Computed values

MgB2S4 in I4/m; r²SCAN+D3(BJ)-ATM (remark: doubtful: it includes the strain energy of another functional's geometry); ΔEf -0.8 eV/atom
LiCd2InSe2S2 in Fmm2; rMS-RPBEl; ΔEf -0.7 eV/atom
MgTiIrAl in F-43m; SCAN+rVV10; ΔEf -0.8 eV/atom
RuAl3 in Pm-3n; HSE; ΔEf -0.6 eV/atom
Ti2NbAlC2 in P3m1; rMS-RPBEl (remark: doubtful: it includes the strain energy of another functional's geometry); ΔEf -0.8 eV/atom
NaLi3Be2S4 in Cm; optPBE-vdW; ΔEf -1.3 eV/atom
KRbNa2Se2 in P4mm; r²SCAN; ΔEf -1.3 eV/atom
Sc4Ga3N7 in R3m; vdW-DF3-opt2 (remark: doubtful: it includes the strain energy of another functional's geometry); ΔEf -1.3 eV/atom
Rb3AuCl2 in Immm; r²SCAN; ΔEf -1.6 eV/atom
MgScTa in P3m1; PET-MAD-S 1.6 (machine-learned potential); ΔEf 0.2 eV/atom
orthorhombic IrSi; DFT-LDA (remark: doubtful: it includes the strain energy of another functional's geometry); ΔEf -0.7 eV/atom [expt.: formation enthalpy -0.661 eV/atom (298 K)]
LiMgPtBi in F-43m; HSE; ΔEf -0.6 eV/atom
W2Ge in P-3m1; RPA@r²SCAN; ΔEf 0.3 eV/atom
CsAuZnTe2 in Cmme; MACE-MPA-0 (machine-learned potential); ΔEf -0.6 eV/atom
Sn2Ge7Si in Imm2; SCAN (remark: doubtful: it includes the strain energy of another functional's geometry); ΔEf 0.1 eV/atom
Zr3Ge2Sn in P3m1; GGA-PBEsol; ΔEf 0.0 eV/atom
Ca4Se2BrCl3 in Cm; PBEsol+D3(BJ) (remark: doubtful: it includes the strain energy of another functional's geometry); ΔEf -2.3 eV/atom
Sc2MgO4 in R3m; r²SCAN; ΔEf -3.5 eV/atom
CaRuZn in Imma; optB86b-vdW; ΔEf -0.2 eV/atom
SrPbSe2 in P4/mmm; r²SCAN; ΔEf -1.5 eV/atom
VNi2Al3 in P4/mmm; HSE (remark: doubtful: it includes the strain energy of another functional's geometry); ΔEf -0.6 eV/atom
Na2CdGeSeS3 in Cm; vdW-DF3-opt1; ΔEf -0.8 eV/atom
ZrAgInSn in Pmmm; r²SCAN; ΔEf -0.3 eV/atom
Sc6YN7 in I4/mmm; PET-OMAD-S (machine-learned potential); ΔEf -2.0 eV/atom